Simulation summary

| crystal | system | theory | remark | most negative segregation energy from an interstitial site in bulk RuAl (negative if segregation is favoured) [eV] |
|---|---|---|---|---|
| interstitial C at the Σ7 (321)[-111] symmetric tilt grain boundary in CsCl-type RuAl | one solute atom per 1.00 nm² | RPBE | not checked against measurements | -1.15 |
| interstitial F at the coincidence interface of RuAl(110) with Ti-terminated TiN(111) | one solute atom per 1.64 nm², matched at 13:21 surface cells, rotated by 11.3°, TiN strained by 1.7% and -1.2% | GGA-PBEsol | not checked against measurements; an idealized interface, with no sites tried inside the TiN | -3.02 |